Relaxed structures from a DFT study of Ni on Mo's site beside a vacancy of S in free-standing monolayer 2H-MoS2

They can include metastable forms and reference structures, such as a clean host or a free molecule. Learned potentials proposed many of the starting structures, and made any amorphous part.

A slab (Mo35NiS71, charge +2), relaxed in HSE06:
107
Lattice="18.902 0 0 -9.451 16.3696 0 0 0 19" pbc="T T F"
S 3.171 1.829 7.929
S 15.731 1.829 7.929
S -1.604 4.572 7.937
S 1.603 4.572 7.937
S -6.272 12.69 7.942
S 6.272 12.69 7.942
S 9.451 12.696 7.941
S -7.838 15.4 7.91
S -4.691 15.444 7.927
S 4.69 15.443 7.927
S 7.838 15.4 7.91
S 6.31 1.837 7.959
S 9.451 1.829 7.97
S 12.591 1.837 7.959
S 4.738 4.565 7.979
S 7.88 4.557 7.984
S 11.022 4.557 7.984
S 14.164 4.565 7.978
S -3.158 7.281 7.985
S 0 7.274 7.984
S 3.158 7.281 7.985
S 6.305 7.276 7.987
S 9.451 7.273 7.989
S 12.597 7.276 7.987
S -4.722 9.991 7.981
S -1.574 9.998 7.979
S 1.574 9.998 7.979
S 4.722 9.991 7.981
S 7.874 9.986 7.977
S 11.028 9.986 7.977
S -3.14 12.72 7.966
S 0 12.727 7.97
S 3.139 12.72 7.966
S -1.567 15.463 7.962
S 1.567 15.463 7.962
S 0 1.625 8.292
Ni 9.451 15.894 9.341
Mo 3.192 0.002 9.449
Mo 15.71 0.002 9.448
Mo 6.3 0.007 9.5
Mo 9.451 0.006 9.515
Mo 12.602 0.007 9.5
Mo 4.731 2.738 9.51
Mo 7.877 2.732 9.523
Mo 11.025 2.731 9.523
Mo 14.171 2.738 9.51
Mo -1.601 2.816 9.456
Mo 1.601 2.816 9.456
Mo 0 5.433 9.518
Mo -3.154 5.462 9.536
Mo 3.154 5.462 9.536
Mo 6.304 5.462 9.536
Mo 9.451 5.457 9.537
Mo 12.597 5.462 9.536
Mo -1.579 8.182 9.531
Mo 1.578 8.182 9.531
Mo 4.729 8.182 9.537
Mo 7.876 8.182 9.538
Mo 11.025 8.182 9.538
Mo 14.173 8.182 9.538
Mo -3.15 10.911 9.526
Mo 0 10.912 9.526
Mo 3.149 10.91 9.526
Mo 6.3 10.905 9.523
Mo 9.451 10.905 9.517
Mo 12.602 10.905 9.523
Mo -7.838 13.614 9.472
Mo -4.725 13.637 9.5
Mo -1.575 13.645 9.515
Mo 1.574 13.645 9.515
Mo 4.724 13.637 9.5
Mo 7.838 13.614 9.472
S -7.928 15.524 10.918
S 7.927 15.524 10.918
S 3.097 1.826 11.02
S 15.805 1.826 11.019
S 9.451 12.752 11.032
S -4.735 15.467 11.037
S 4.734 15.467 11.037
S 6.296 1.818 11.062
S 9.451 1.818 11.072
S 12.606 1.818 11.062
S -1.561 4.534 11.079
S 1.561 4.534 11.079
S 4.73 4.543 11.076
S 7.877 4.543 11.084
S 11.024 4.543 11.083
S 14.172 4.543 11.076
S -3.152 7.277 11.086
S 0 7.261 11.07
S 3.151 7.277 11.086
S 6.303 7.276 11.09
S 9.451 7.274 11.089
S 12.598 7.276 11.09
S -4.725 10.007 11.08
S -1.575 10.005 11.078
S 1.574 10.005 11.078
S 4.725 10.007 11.08
S 7.879 10.007 11.079
S 11.022 10.007 11.079
S -6.298 12.737 11.058
S -3.153 12.74 11.063
S 0 12.739 11.068
S 3.152 12.739 11.063
S 6.297 12.737 11.058
S -1.581 15.468 11.059
S 1.58 15.468 11.059

A slab (Mo35NiS71, charge +2), relaxed in HSE06:
107
Lattice="18.902 0 0 -9.451 16.3696 0 0 0 19" pbc="T T F"
S 9.451 1.825 7.949
S 7.875 4.542 7.95
S 11.026 4.542 7.95
S -1.584 4.605 7.906
S 1.584 4.606 7.906
S 4.728 4.567 7.949
S 14.174 4.566 7.949
S -3.157 7.304 7.946
S 3.156 7.305 7.946
S 6.3 7.269 7.947
S 9.451 7.257 7.949
S 12.601 7.269 7.947
S -4.715 9.994 7.946
S -1.573 10.02 7.948
S 1.572 10.02 7.949
S 4.714 9.994 7.946
S 7.869 9.969 7.949
S 11.032 9.969 7.949
S -6.265 12.676 7.931
S 6.263 12.675 7.931
S -4.732 15.458 7.943
S 4.73 15.457 7.942
S 3.09 1.839 7.974
S 6.28 1.835 7.955
S 12.622 1.835 7.955
S 15.813 1.838 7.974
S 0 7.299 7.953
S -3.147 12.738 7.952
S -0.001 12.748 7.95
S 3.146 12.738 7.952
S 9.45 12.666 7.958
S -7.871 15.38 7.992
S 7.867 15.378 7.991
S -1.582 15.476 7.953
S 1.581 15.475 7.953
Mo 3.181 -0.001 9.5
Mo 6.282 0.008 9.5
Mo 9.45 0.012 9.5
Mo 12.619 0.007 9.5
S 0 1.345 9.502
Mo 7.87 2.729 9.5
Mo 11.031 2.729 9.5
Mo 4.705 2.761 9.5
Mo 14.197 2.76 9.5
Mo -1.553 2.932 9.5
Mo 1.553 2.933 9.501
Mo 9.451 5.446 9.5
Mo -3.16 5.495 9.5
Mo 0 5.468 9.5
Mo 3.16 5.496 9.5
Mo 6.301 5.458 9.5
Mo 12.601 5.458 9.5
Mo -4.728 8.187 9.5
Mo -1.579 8.205 9.5
Mo 1.578 8.206 9.5
Mo 4.727 8.187 9.5
Mo 7.874 8.162 9.5
Mo 11.028 8.162 9.5
Mo -3.149 10.916 9.5
Mo -0.001 10.929 9.5
Mo 3.148 10.916 9.5
Mo 6.286 10.88 9.5
Mo 9.451 10.86 9.5
Mo 12.615 10.88 9.5
Mo -7.81 13.535 9.5
Mo 7.808 13.534 9.5
Mo -4.732 13.633 9.5
Mo 4.731 13.633 9.5
Mo -1.576 13.655 9.5
Mo 1.575 13.655 9.5
Ni 9.448 15.615 9.501
Mo 6.269 16.366 9.5
S 3.09 1.839 11.027
S 6.28 1.835 11.045
S 12.622 1.835 11.045
S 15.813 1.838 11.026
S 7.876 4.543 11.05
S 11.026 4.542 11.05
S -0.001 7.299 11.047
S -3.147 12.738 11.047
S -0.001 12.748 11.05
S 3.146 12.738 11.048
S 9.45 12.666 11.043
S -7.87 15.379 11.009
S 7.867 15.377 11.01
S -1.582 15.475 11.047
S 1.581 15.475 11.047
S 9.451 1.825 11.05
S -1.584 4.605 11.094
S 1.584 4.606 11.094
S 4.728 4.567 11.051
S 14.174 4.566 11.051
S -3.157 7.304 11.053
S 3.156 7.305 11.054
S 6.301 7.269 11.052
S 9.451 7.257 11.051
S 12.601 7.269 11.052
S -4.715 9.993 11.054
S -1.573 10.02 11.051
S 1.572 10.02 11.051
S 4.714 9.993 11.054
S 7.869 9.969 11.051
S 11.032 9.969 11.051
S -6.265 12.675 11.069
S 6.263 12.674 11.069
S -4.731 15.458 11.058
S 4.73 15.457 11.058

A slab (Mo35NiS71, charge +2, net moment 2 μB), relaxed in HSE06:
107
Lattice="18.902 0 0 -9.451 16.3696 0 0 0 19" pbc="T T F"
S 3.172 1.831 7.93
S 15.729 1.832 7.932
S -1.606 4.564 7.95
S 1.606 4.564 7.949
S -6.27 12.689 7.94
S 6.27 12.689 7.941
S 9.451 12.7 7.942
S -7.835 15.398 7.912
S -4.692 15.445 7.927
S 4.692 15.445 7.928
S 7.834 15.398 7.913
S 6.31 1.838 7.96
S 9.451 1.829 7.968
S 12.592 1.839 7.961
S 4.737 4.566 7.979
S 7.879 4.557 7.981
S 11.022 4.557 7.982
S 14.164 4.566 7.98
S -3.158 7.279 7.985
S 0 7.269 7.987
S 3.158 7.279 7.985
S 6.304 7.276 7.985
S 9.451 7.273 7.985
S 12.597 7.276 7.985
S -4.721 9.989 7.978
S -1.574 9.995 7.978
S 1.574 9.995 7.978
S 4.721 9.99 7.978
S 7.874 9.986 7.974
S 11.028 9.986 7.974
S -3.139 12.719 7.963
S 0 12.726 7.968
S 3.139 12.719 7.963
S -1.567 15.462 7.959
S 1.567 15.463 7.96
S -0.001 1.627 8.321
Ni 9.45 15.881 9.346
Mo 3.197 0.006 9.454
Mo 6.302 0.006 9.499
Mo 9.451 0.006 9.512
Mo 12.6 0.007 9.5
Mo 15.704 0.006 9.456
Mo 4.732 2.74 9.513
Mo 7.879 2.732 9.521
Mo 11.023 2.732 9.522
Mo 14.169 2.741 9.516
Mo -1.614 2.806 9.477
Mo 1.613 2.806 9.474
Mo 0 5.433 9.523
Mo 3.158 5.464 9.539
Mo 6.306 5.462 9.536
Mo 9.451 5.458 9.535
Mo 12.596 5.462 9.536
Mo 15.743 5.464 9.54
Mo -1.578 8.18 9.532
Mo 1.578 8.18 9.532
Mo 4.729 8.183 9.536
Mo 7.877 8.183 9.535
Mo 11.025 8.183 9.534
Mo 14.173 8.183 9.536
Mo -3.149 10.909 9.524
Mo 0 10.911 9.524
Mo 3.149 10.909 9.524
Mo 6.299 10.904 9.521
Mo 9.451 10.905 9.514
Mo 12.603 10.904 9.52
Mo -7.832 13.612 9.472
Mo -4.723 13.635 9.498
Mo -1.574 13.643 9.512
Mo 1.574 13.643 9.512
Mo 4.723 13.636 9.499
Mo 7.833 13.612 9.473
S -7.923 15.517 10.92
S 7.923 15.517 10.921
S 3.115 1.818 11.028
S 15.786 1.819 11.03
S 9.451 12.752 11.029
S -4.73 15.463 11.037
S 4.73 15.463 11.039
S 6.3 1.818 11.061
S 9.45 1.818 11.07
S 12.601 1.818 11.062
S -1.568 4.536 11.082
S 1.568 4.535 11.081
S 4.734 4.546 11.078
S 7.879 4.544 11.082
S 11.022 4.544 11.082
S 14.167 4.547 11.08
S -3.153 7.281 11.087
S 0 7.262 11.074
S 3.153 7.28 11.087
S 6.305 7.278 11.088
S 9.451 7.275 11.086
S 12.597 7.278 11.088
S -4.725 10.007 11.078
S -1.574 10.004 11.076
S 1.574 10.004 11.076
S 4.725 10.007 11.078
S 7.88 10.008 11.075
S 11.022 10.008 11.075
S -6.294 12.734 11.057
S -3.151 12.738 11.06
S 0 12.738 11.065
S 3.151 12.738 11.061
S 6.295 12.734 11.057
S -1.579 15.466 11.057
S 1.578 15.466 11.057

A slab (Mo35NiS71, charge +1, net moment 1 μB), relaxed in HSE06:
107
Lattice="18.902 0 0 -9.451 16.3696 0 0 0 19" pbc="T T F"
S 15.731 1.828 7.93
S 3.195 1.852 7.929
S 1.607 4.545 7.947
S -1.597 4.557 7.943
S 6.259 12.681 7.944
S 9.452 12.706 7.949
S -7.857 15.426 7.927
S 4.677 15.438 7.93
S 7.803 15.384 7.903
S -4.694 15.457 7.932
S 6.32 1.838 7.969
S 9.455 1.829 7.981
S 12.593 1.836 7.969
S 4.746 4.571 7.986
S 7.886 4.559 7.993
S 11.027 4.558 7.994
S 14.169 4.564 7.987
S -3.155 7.277 7.992
S 0.003 7.267 7.985
S 3.157 7.276 7.986
S 6.308 7.279 7.995
S 9.455 7.276 7.999
S 12.601 7.278 7.997
S -4.722 9.995 7.989
S -1.576 9.996 7.985
S 1.571 9.994 7.982
S 4.718 9.985 7.985
S 7.876 9.989 7.984
S 11.03 9.993 7.986
S -6.274 12.704 7.95
S -3.143 12.724 7.974
S -0.004 12.725 7.976
S 3.131 12.715 7.969
S -1.566 15.462 7.968
S 1.562 15.46 7.968
S 0.004 1.58 8.325
Ni 9.408 15.856 9.346
Mo 15.696 0 9.449
Mo 3.198 0.054 9.449
Mo 6.306 0.005 9.507
Mo 9.45 0.004 9.523
Mo 12.595 0.002 9.506
Mo 4.742 2.746 9.517
Mo 7.883 2.735 9.533
Mo 11.029 2.731 9.532
Mo 14.176 2.737 9.515
Mo -1.588 2.791 9.455
Mo 1.621 2.765 9.462
Mo 0.008 5.425 9.516
Mo -3.148 5.457 9.54
Mo 3.153 5.461 9.537
Mo 6.311 5.466 9.543
Mo 9.456 5.46 9.547
Mo 12.603 5.462 9.545
Mo -4.725 8.184 9.545
Mo -1.575 8.178 9.535
Mo 1.579 8.177 9.532
Mo 4.726 8.179 9.542
Mo 7.879 8.187 9.545
Mo 11.029 8.187 9.546
Mo -6.3 10.914 9.531
Mo -3.149 10.912 9.532
Mo -0.002 10.909 9.53
Mo 3.144 10.906 9.529
Mo 6.294 10.9 9.527
Mo 9.452 10.911 9.522
Mo -7.835 13.634 9.479
Mo -4.727 13.646 9.506
Mo -1.575 13.645 9.521
Mo 1.57 13.641 9.52
Mo 4.714 13.63 9.503
Mo 7.821 13.608 9.473
S 7.895 15.504 10.925
S -7.953 15.561 10.901
S 3.122 1.84 11.043
S 15.808 1.815 11.021
S 9.448 12.764 11.032
S -4.743 15.482 11.04
S 4.725 15.46 11.04
S 6.304 1.817 11.068
S 9.455 1.817 11.079
S 12.611 1.815 11.067
S -1.545 4.517 11.075
S 1.564 4.511 11.072
S 7.882 4.546 11.092
S 11.03 4.544 11.091
S 14.181 4.54 11.082
S 4.732 4.551 11.08
S 0.004 7.249 11.069
S -3.145 7.272 11.09
S 3.147 7.27 11.089
S 6.304 7.28 11.095
S 9.454 7.279 11.096
S 12.604 7.278 11.097
S -4.724 10.011 11.085
S -1.574 10 11.081
S 1.571 9.998 11.08
S 4.72 10.002 11.083
S 7.88 10.013 11.083
S 11.024 10.016 11.084
S -3.156 12.744 11.067
S -0.003 12.735 11.072
S 3.146 12.733 11.067
S 6.286 12.73 11.061
S -6.3 12.752 11.064
S -1.581 15.466 11.067
S 1.577 15.463 11.066

A slab (Mo35NiS71, charge +1, net moment 3 μB), relaxed in HSE06:
107
Lattice="18.902 0 0 -9.451 16.3696 0 0 0 19" pbc="T T F"
S 3.148 1.819 7.933
S 15.754 1.819 7.933
S -1.608 4.605 7.925
S 1.607 4.605 7.925
S -6.28 12.687 7.946
S 6.28 12.686 7.946
S 9.451 12.665 7.944
S -7.856 15.394 7.912
S -4.705 15.438 7.935
S 4.705 15.438 7.935
S 7.856 15.394 7.913
S 6.297 1.833 7.966
S 9.451 1.824 7.975
S 12.605 1.833 7.966
S 7.877 4.548 7.986
S 11.025 4.548 7.986
S 4.731 4.56 7.978
S 14.171 4.56 7.978
S -3.16 7.293 7.98
S 0 7.3 7.976
S 3.16 7.293 7.98
S 6.301 7.269 7.987
S 9.451 7.262 7.989
S 12.6 7.269 7.987
S -4.722 9.992 7.978
S -1.575 10.01 7.977
S 1.575 10.009 7.977
S 4.721 9.992 7.979
S 7.87 9.973 7.979
S 11.031 9.973 7.979
S -3.143 12.723 7.968
S 0 12.734 7.971
S 3.142 12.723 7.968
S -1.573 15.464 7.967
S 1.572 15.464 7.967
S 0 1.696 8.285
Mo -1.589 2.854 9.449
Mo 1.589 2.854 9.45
Ni 9.451 15.879 9.361
Mo 6.29 0.004 9.505
Mo 9.451 0.005 9.518
Mo 12.612 0.004 9.505
Mo 4.714 2.735 9.511
Mo 7.872 2.725 9.526
Mo 11.029 2.725 9.525
Mo 14.188 2.735 9.511
Mo 9.451 5.448 9.538
Mo -3.156 5.478 9.531
Mo 0 5.467 9.509
Mo 3.155 5.478 9.531
Mo 6.299 5.453 9.535
Mo 12.602 5.453 9.535
Mo -1.578 8.195 9.527
Mo 1.578 8.195 9.527
Mo 4.728 8.185 9.535
Mo 7.874 8.17 9.537
Mo 11.027 8.17 9.537
Mo 14.174 8.186 9.535
Mo -3.151 10.913 9.526
Mo 0 10.92 9.525
Mo 3.15 10.913 9.526
Mo 6.295 10.897 9.524
Mo 9.451 10.882 9.52
Mo 12.607 10.897 9.523
Mo -4.728 13.633 9.503
Mo -1.576 13.645 9.517
Mo 1.576 13.645 9.517
Mo 4.728 13.633 9.503
Mo 7.862 13.576 9.478
Mo 11.039 13.576 9.478
Mo -6.28 16.349 9.456
Mo 6.28 16.348 9.456
S -7.939 15.504 10.931
S 7.938 15.504 10.931
S 3.071 1.812 11.011
S 15.83 1.812 11.01
S 9.451 12.713 11.044
S -4.746 15.459 11.04
S 4.745 15.459 11.04
S 6.281 1.816 11.062
S 9.451 1.815 11.073
S 12.621 1.816 11.061
S 4.72 4.541 11.073
S 7.874 4.536 11.083
S 11.028 4.536 11.082
S 14.182 4.541 11.073
S -1.561 4.565 11.073
S 1.561 4.565 11.073
S -3.151 7.288 11.083
S 0 7.281 11.068
S 3.151 7.288 11.083
S 6.299 7.269 11.087
S 9.451 7.264 11.088
S 12.603 7.269 11.087
S -4.724 10.006 11.08
S -1.575 10.012 11.076
S 1.574 10.012 11.076
S 4.723 10.006 11.08
S 7.873 9.992 11.077
S 11.028 9.992 11.077
S -6.303 12.727 11.06
S -3.155 12.739 11.064
S 0 12.743 11.069
S 3.155 12.739 11.064
S 6.303 12.727 11.06
S -1.585 15.468 11.06
S 1.585 15.468 11.06

A slab (Mo35NiS71, net moment 2 μB), relaxed in HSE06:
107
Lattice="18.902 0 0 -9.451 16.3696 0 0 0 19" pbc="T T F"
S 3.156 1.832 7.927
S 15.749 1.829 7.927
S -1.602 4.593 7.91
S 1.604 4.592 7.911
S -6.277 12.689 7.947
S 6.274 12.686 7.947
S 9.451 12.671 7.947
S -7.853 15.399 7.908
S -4.701 15.444 7.933
S 4.699 15.441 7.933
S 7.848 15.394 7.906
S 6.301 1.833 7.971
S 9.451 1.826 7.985
S 12.602 1.833 7.97
S 7.877 4.549 7.995
S 11.026 4.549 7.995
S 4.732 4.561 7.981
S 14.171 4.56 7.98
S -3.157 7.29 7.978
S 0 7.303 7.961
S 3.157 7.29 7.978
S 6.301 7.27 7.994
S 9.451 7.264 7.999
S 12.602 7.27 7.994
S -4.72 9.992 7.982
S -1.575 10.012 7.975
S 1.574 10.012 7.975
S 4.719 9.991 7.982
S 7.87 9.975 7.985
S 11.032 9.976 7.986
S -3.142 12.726 7.97
S -0.001 12.736 7.973
S 3.14 12.725 7.97
S -1.571 15.465 7.971
S 1.569 15.465 7.971
S 0.001 1.645 8.271
Mo 3.173 0.005 9.444
Mo 15.729 -0.002 9.444
Mo -1.56 2.833 9.422
Mo 1.563 2.83 9.423
Ni 9.447 15.852 9.355
Mo 6.293 0.003 9.507
Mo 9.451 0.004 9.524
Mo 12.609 0.002 9.507
Mo 4.712 2.738 9.509
Mo 7.871 2.726 9.534
Mo 11.032 2.726 9.533
Mo 14.191 2.737 9.508
Mo 9.451 5.449 9.547
Mo -3.144 5.471 9.524
Mo 0.001 5.463 9.486
Mo 3.145 5.472 9.524
Mo 6.297 5.455 9.541
Mo 12.606 5.455 9.541
Mo -4.722 8.184 9.538
Mo -1.576 8.194 9.52
Mo 1.576 8.194 9.52
Mo 4.722 8.183 9.538
Mo 7.873 8.173 9.544
Mo 11.029 8.173 9.544
Mo -6.292 10.9 9.527
Mo -3.148 10.914 9.526
Mo 0 10.92 9.524
Mo 3.147 10.913 9.526
Mo 6.291 10.898 9.527
Mo 9.451 10.887 9.523
Mo -4.727 13.637 9.504
Mo -1.575 13.646 9.52
Mo 1.574 13.646 9.52
Mo 4.725 13.635 9.503
Mo 7.854 13.579 9.476
Mo 11.046 13.582 9.477
S -7.943 15.521 10.917
S 7.936 15.514 10.92
S 3.056 1.825 11.006
S 15.85 1.822 11.003
S 9.451 12.725 11.041
S -4.755 15.471 11.035
S 4.752 15.468 11.035
S 6.276 1.815 11.065
S 9.451 1.815 11.079
S 12.628 1.815 11.064
S -1.535 4.542 11.056
S 1.537 4.541 11.056
S 4.708 4.541 11.072
S 7.87 4.538 11.089
S 11.033 4.537 11.089
S 14.195 4.539 11.072
S -3.139 7.278 11.08
S 0 7.269 11.053
S 3.139 7.278 11.08
S 6.294 7.27 11.092
S 9.451 7.267 11.094
S 12.609 7.27 11.091
S -4.719 10.006 11.081
S -1.572 10.008 11.073
S 1.572 10.008 11.073
S 4.718 10.005 11.081
S 7.872 9.998 11.081
S 11.03 9.998 11.081
S -6.301 12.734 11.061
S -3.156 12.742 11.064
S -0.001 12.741 11.07
S 3.154 12.74 11.064
S 6.299 12.731 11.061
S -1.586 15.467 11.064
S 1.585 15.467 11.064

A slab (Mo35NiS71, net moment 4 μB), relaxed in HSE06:
107
Lattice="18.902 0 0 -9.451 16.3696 0 0 0 19" pbc="T T F"
S 3.143 1.825 7.938
S 15.738 1.826 7.936
S -1.586 4.63 7.912
S 1.6 4.583 7.948
S -6.273 12.688 7.946
S 9.447 12.68 7.949
S -7.828 15.395 7.903
S -4.689 15.437 7.937
S 4.698 15.44 7.95
S 7.867 15.429 7.934
S 6.297 1.83 7.976
S 9.446 1.822 7.987
S 12.589 1.821 7.975
S 7.871 4.548 7.997
S 11.02 4.547 7.992
S 4.724 4.557 7.992
S 14.169 4.561 7.978
S -3.157 7.303 7.976
S 0.007 7.303 7.984
S 3.157 7.285 7.997
S 6.297 7.271 8.001
S 9.447 7.266 7.997
S 12.598 7.273 7.988
S -4.718 9.997 7.979
S -1.569 10.012 7.983
S 1.578 10.009 7.991
S 4.722 9.995 7.995
S 7.868 9.981 7.989
S 11.03 9.98 7.982
S -3.135 12.722 7.972
S 0.004 12.732 7.984
S 3.143 12.723 7.985
S 6.283 12.702 7.961
S -1.567 15.461 7.977
S 1.568 15.459 7.982
S -0.014 1.711 8.221
Ni 9.487 15.905 9.349
Mo 6.298 0 9.514
Mo 9.448 0.002 9.531
Mo 12.6 -0.001 9.522
Mo 4.712 2.729 9.521
Mo 7.869 2.725 9.536
Mo 11.024 2.725 9.534
Mo 14.173 2.73 9.51
Mo 1.575 2.813 9.46
Mo -1.629 2.87 9.45
Mo -3.151 5.487 9.518
Mo -0.003 5.47 9.513
Mo 3.148 5.467 9.545
Mo 6.296 5.453 9.547
Mo 9.448 5.451 9.544
Mo 12.6 5.457 9.534
Mo -4.726 8.189 9.533
Mo -1.577 8.198 9.53
Mo 1.579 8.195 9.541
Mo 4.726 8.185 9.549
Mo 7.873 8.175 9.546
Mo 11.027 8.175 9.539
Mo -6.291 10.9 9.524
Mo -3.147 10.913 9.529
Mo 0.001 10.918 9.537
Mo 3.15 10.913 9.541
Mo 6.297 10.907 9.535
Mo 9.453 10.892 9.523
Mo -4.719 13.631 9.505
Mo -1.573 13.642 9.527
Mo 1.574 13.643 9.533
Mo 4.726 13.636 9.52
Mo 7.87 13.595 9.487
Mo 11.048 13.582 9.475
Mo -6.267 16.345 9.454
Mo 6.259 16.358 9.48
S -7.925 15.507 10.926
S 7.974 15.545 10.921
S 3.073 1.803 11.016
S 15.814 1.82 11.018
S 9.456 12.727 11.046
S -4.739 15.455 11.044
S 6.281 1.812 11.071
S 9.447 1.816 11.083
S 12.613 1.818 11.071
S 1.545 4.544 11.075
S 4.715 4.534 11.084
S 7.873 4.538 11.091
S 11.03 4.541 11.086
S 14.186 4.545 11.065
S -1.568 4.572 11.079
S -3.151 7.287 11.079
S -0.003 7.281 11.074
S 3.147 7.281 11.096
S 6.3 7.271 11.097
S 9.453 7.269 11.092
S 12.605 7.272 11.085
S -4.722 10.006 11.081
S -1.576 10.01 11.082
S 1.573 10.012 11.09
S 4.726 10.009 11.092
S 7.878 10.001 11.083
S 11.031 9.999 11.078
S -6.299 12.729 11.06
S -3.154 12.736 11.07
S -0.002 12.739 11.082
S 3.155 12.738 11.079
S 6.312 12.742 11.07
S -1.584 15.463 11.072
S 1.577 15.465 11.077
S 4.735 15.456 11.065

A slab (Mo35NiS71), relaxed in HSE06:
107
Lattice="18.902 0 0 -9.451 16.3696 0 0 0 19" pbc="T T F"
S 3.204 1.853 7.919
S 15.698 1.853 7.92
S -6.258 12.696 7.939
S 6.257 12.697 7.939
S 9.451 12.725 7.948
S -7.814 15.413 7.91
S 7.814 15.413 7.91
S -4.679 15.454 7.923
S 4.678 15.454 7.924
S 6.321 1.838 7.966
S 9.451 1.83 7.977
S 12.581 1.838 7.967
S -1.604 4.524 7.957
S 1.603 4.524 7.957
S 4.742 4.575 7.985
S 7.881 4.564 7.989
S 11.02 4.564 7.99
S 14.16 4.575 7.985
S 0 7.249 7.985
S -3.152 7.272 7.986
S 3.152 7.272 7.986
S 6.304 7.285 7.993
S 9.451 7.285 7.995
S 12.598 7.285 7.993
S -4.717 9.991 7.983
S -1.571 9.988 7.98
S 1.571 9.988 7.98
S 4.716 9.991 7.983
S 7.873 10.002 7.981
S 11.028 10.002 7.981
S -3.133 12.718 7.966
S 0 12.72 7.971
S 3.133 12.718 7.966
S -1.56 15.458 7.961
S 1.56 15.458 7.962
S 0 1.533 8.378
Ni 9.451 15.806 9.334
Mo 3.225 0.062 9.444
Mo 15.676 0.062 9.444
Mo 6.316 0 9.501
Mo 9.451 0.002 9.517
Mo 12.586 0 9.502
Mo 1.634 2.727 9.465
Mo 4.744 2.748 9.514
Mo 7.882 2.737 9.527
Mo 11.02 2.737 9.528
Mo 14.157 2.748 9.515
Mo 17.267 2.727 9.465
Mo 0 5.409 9.518
Mo -3.151 5.459 9.537
Mo 3.151 5.459 9.536
Mo 6.309 5.471 9.54
Mo 9.451 5.467 9.542
Mo 12.593 5.471 9.54
Mo -4.722 8.183 9.539
Mo -1.575 8.171 9.531
Mo 1.574 8.171 9.531
Mo 4.721 8.183 9.539
Mo 7.875 8.197 9.54
Mo 11.026 8.197 9.54
Mo -6.292 10.913 9.523
Mo -3.143 10.907 9.525
Mo 0 10.904 9.525
Mo 3.142 10.907 9.526
Mo 6.292 10.913 9.523
Mo 9.451 10.923 9.515
Mo -7.808 13.631 9.468
Mo -4.715 13.639 9.497
Mo -1.569 13.641 9.515
Mo 1.569 13.641 9.515
Mo 4.714 13.639 9.498
Mo 7.808 13.631 9.468
S -7.922 15.547 10.891
S 7.921 15.547 10.891
S 3.143 1.827 11.044
S 15.758 1.827 11.044
S 9.451 12.784 11.017
S -4.728 15.475 11.034
S 4.727 15.475 11.035
S 6.307 1.816 11.061
S 9.451 1.818 11.073
S 12.594 1.816 11.062
S -1.563 4.492 11.063
S 1.562 4.492 11.063
S 4.731 4.554 11.077
S 7.878 4.55 11.086
S 11.023 4.55 11.086
S 14.17 4.554 11.078
S 0 7.236 11.066
S -3.145 7.269 11.087
S 3.144 7.269 11.087
S 6.302 7.287 11.09
S 9.451 7.288 11.089
S 12.6 7.287 11.09
S -4.719 10.009 11.078
S -1.571 9.995 11.076
S 1.571 9.995 11.076
S 4.719 10.009 11.078
S 7.879 10.027 11.076
S 11.022 10.027 11.076
S -6.286 12.747 11.058
S -3.148 12.738 11.06
S 0 12.731 11.066
S 3.148 12.738 11.06
S 6.285 12.747 11.058
S -1.575 15.461 11.062
S 1.574 15.461 11.062

A slab (Mo35NiS71, charge -1, net moment 1 μB), relaxed in r2SCAN+rVV10:
107
Lattice="19.0338 0 0 -9.5169 16.4837 0 0 0 19" pbc="T T F"
S 3.194 1.857 7.923
S 15.839 1.857 7.923
S -1.609 4.589 7.939
S 1.607 4.589 7.939
S -6.305 12.777 7.933
S 6.304 12.777 7.933
S 9.516 12.779 7.942
S -7.888 15.509 7.898
S 7.887 15.509 7.899
S -4.726 15.555 7.925
S 4.724 15.555 7.925
S 6.349 1.845 7.97
S 9.516 1.838 7.981
S 12.683 1.846 7.97
S 4.763 4.599 7.984
S 7.931 4.584 7.991
S 11.101 4.584 7.991
S 14.269 4.599 7.984
S -3.173 7.333 7.979
S -0.001 7.327 7.974
S 3.172 7.333 7.979
S 6.342 7.325 7.99
S 9.516 7.322 7.994
S 12.69 7.325 7.99
S -4.747 10.059 7.978
S -1.582 10.07 7.975
S 1.581 10.07 7.975
S 4.745 10.059 7.978
S 7.923 10.056 7.977
S 11.11 10.056 7.977
S -3.157 12.809 7.965
S -0.001 12.817 7.969
S 3.155 12.81 7.965
S -1.577 15.568 7.965
S 1.576 15.568 7.965
S -0.001 1.57 8.437
Ni 9.516 15.867 9.344
Mo 3.227 0.038 9.448
Mo 15.806 0.038 9.449
Mo 9.516 0 9.528
Mo 7.929 2.748 9.537
Mo 11.103 2.748 9.537
Mo -1.618 2.8 9.464
Mo 1.616 2.8 9.464
Mo 4.755 2.76 9.52
Mo 14.277 2.76 9.521
Mo -3.167 5.511 9.539
Mo -0.001 5.48 9.515
Mo 3.166 5.511 9.538
Mo 6.344 5.499 9.546
Mo 9.516 5.494 9.549
Mo 12.689 5.499 9.546
Mo -4.752 8.24 9.543
Mo -1.586 8.242 9.533
Mo 1.584 8.242 9.533
Mo 4.751 8.24 9.543
Mo 7.926 8.239 9.544
Mo 11.106 8.239 9.544
Mo -6.33 10.98 9.526
Mo -3.165 10.985 9.53
Mo -0.001 10.989 9.53
Mo 3.164 10.985 9.53
Mo 6.329 10.98 9.527
Mo 9.516 10.976 9.519
Mo -7.881 13.684 9.47
Mo -4.752 13.73 9.504
Mo -1.582 13.737 9.523
Mo 1.581 13.737 9.523
Mo 4.751 13.73 9.504
Mo 7.879 13.683 9.47
Mo -3.171 16.48 9.511
Mo 3.17 16.48 9.511
S -7.996 15.638 10.903
S 7.994 15.638 10.903
S 3.122 1.83 11.044
S 15.91 1.83 11.044
S 9.516 12.834 11.034
S -4.779 15.576 11.048
S 4.777 15.576 11.049
S 6.332 1.825 11.077
S 9.516 1.827 11.09
S 12.7 1.825 11.077
S -1.564 4.555 11.079
S 1.562 4.555 11.079
S 4.749 4.579 11.088
S 7.927 4.574 11.1
S 11.105 4.574 11.101
S 14.284 4.579 11.089
S -3.163 7.329 11.099
S -0.001 7.309 11.077
S 3.162 7.329 11.099
S 6.339 7.329 11.102
S 9.516 7.328 11.101
S 12.693 7.329 11.102
S -4.75 10.076 11.092
S -1.582 10.073 11.089
S 1.581 10.073 11.089
S 4.749 10.076 11.092
S 7.928 10.081 11.086
S 11.105 10.081 11.086
S -6.336 12.825 11.07
S -3.173 12.827 11.074
S -0.001 12.824 11.082
S 3.172 12.827 11.074
S 6.334 12.825 11.071
S -1.593 15.569 11.078
S 1.591 15.569 11.078
